DFT results

Sc4IrPd3 [P4/mmm] by r2SCAN meta-GGA → states at Fermi level with spin-orbit coupling 0.55 per eV per atom
HfZr₂Mn₉ [P3m1] by r2SCAN meta-GGA → states at Fermi level with spin-orbit coupling 0.71 per eV per atom, cohesive energy with spin-orbit coupling 3.95 eV/atom
PtRh₃Se₈ [C2/m] by r2SCAN+rVV10 → states at Fermi level with spin-orbit coupling 0.44 per eV per atom
AcTiAsO₂ [Cmcm] by r2SCAN meta-GGA → states at Fermi level with spin-orbit coupling 0.011 per eV per atom
Mo₂Co₃Ir₃ [Pm] by r2SCAN meta-GGA → states at Fermi level with spin-orbit coupling 0.55 per eV per atom
ThCd₂Pb [P4/mmm] by r2SCAN meta-GGA → states at Fermi level with spin-orbit coupling 0.44 per eV per atom
MgPt₃Zn₂ [Cmmm] by r2SCAN meta-GGA → states at Fermi level with spin-orbit coupling 0.22 per eV per atom, cohesive energy with spin-orbit coupling 4.04 eV/atom
V₆AuAl [Pm3̄] by r2SCAN meta-GGA → states at Fermi level with spin-orbit coupling 1.20 per eV per atom
U2RhIn8 [P4/mmm] by r2SCAN meta-GGA → states at Fermi level with spin-orbit coupling 0.39 per eV per atom
Zr₄IrGa [I422] by r2SCAN meta-GGA → states at Fermi level with spin-orbit coupling 0.79 per eV per atom
SrCuSb [P-6m2] by r2SCAN+rVV10 → states at Fermi level with spin-orbit coupling 0.21 per eV per atom
La₆BiAs₂P₃ [C2/m] by r2SCAN+rVV10 → states at Fermi level with spin-orbit coupling 0.08 per eV per atom
Ca₂Pt₂Ga [Immm] by r2SCAN meta-GGA → states at Fermi level with spin-orbit coupling 0.37 per eV per atom
Sr₃Mg₃Sn₈ [Immm] by r2SCAN meta-GGA → states at Fermi level with spin-orbit coupling 0.40 per eV per atom
Ba8RhPtAg2 [P2/m] by r2SCAN meta-GGA → states at Fermi level with spin-orbit coupling 0.48 per eV per atom
ScHfAu2Ga2 [P-6m2] by r2SCAN meta-GGA → states at Fermi level with spin-orbit coupling 0.64 per eV per atom